Q: What does harmonic transition-state theory on RPBE//rev-vdW-DF2 give for the dissociation of adsorbed C$_2$H$_5$ into adsorbed CH$_3$CH and H on Mo(111)?
A: The lg(k$_{fwd}$/s⁻¹) at 200 °C is 6.6, the lg(k$_{fwd}$/s⁻¹) at 300 °C is 7.8, the lg(k$_{fwd}$/s⁻¹) at 400 °C is 8.6 and the log10(k$_{rev}$/s⁻¹) at 300 °C, per site at unit coverages is 5.6.

Task: estimate the harmonic transition-state theory on rev-vdW-DF2 result for Ru–CH$_2$C(CH)CH$_2$ bond cleavage in adsorbed Ru(CH$_2$C(CH)CH$_2$) on Ru(10-15), with both fragments staying adsorbed (remark: this method missed its lab check on barriers; the barrier may be too low, as DFT didn't follow the whole path).
Answer: lg(k$_{fwd}$/s⁻¹) at 200 °C 7.7, lg(k$_{fwd}$/s⁻¹) at 300 °C 8.6, lg(k$_{fwd}$/s⁻¹) at 400 °C 9.3 and log10(k$_{rev}$/s⁻¹) at 300 °C, per site at unit coverages 6.2

Q: What does harmonic transition-state theory on optB88-vdW//rev-vdW-DF2 give for the reaction RhCp(CO)2* → RhCp(CO)* + CO* on Rh(111) precovered with 3.8 NH per nm² (A = 1.57 nm²) (remark: the same calculation in rev-vdW-DF2 missed its lab check on clean surfaces' barriers; may be too fast, as any rise to the separated fragments isn't counted)?
A: The lg(k$_{fwd}$/s⁻¹) at 200 °C is 9.7, the lg(k$_{fwd}$/s⁻¹) at 300 °C is 10.2, the lg(k$_{fwd}$/s⁻¹) at 400 °C is 10.6 and the log10(reaction probability per collision from the gas) at 300 °C, site blocking by the layer ignored is 0.0.